DFT results

elemental silicon (Si), Ta in an interstitial position (Ta_i), in the energetically most favorable arrangement on its migration route; PBEsol (remark: the same calculation in r2SCAN missed its lab check); lowest principal value of the force dipole tensor at defect charge q = +1, Fermi level at the top of the valence band (positive when it dilates the crystal): 3.7 eV; intermediate principal value of the elastic dipole tensor (positive = expansive) for charge state +1, Fermi level at the VBM: 3.7 eV; P1 in the +1 charge state for EF = Ev (elastic dipole principal values ordered P1 ≥ P2 ≥ P3, positive for dilatation of the crystal): 4.9 eV
wurtzite beryllium monoxide (space group P6_3mc), P in an interstitial position (P_i), in the energetically most favorable arrangement on its migration route; HSE06 (remark: a rival form or path lies close; not checked against measurements); lowest principal value of the force dipole tensor at defect charge q = -1, Fermi level at the top of the valence band (positive when it dilates the crystal): 23.9 eV; intermediate principal value of the elastic dipole tensor (positive = expansive) for charge state -1, Fermi level at the VBM: 41.3 eV; P1 in the -1 charge state for EF = Ev (elastic dipole principal values ordered P1 ≥ P2 ≥ P3, positive for dilatation of the crystal): 41.4 eV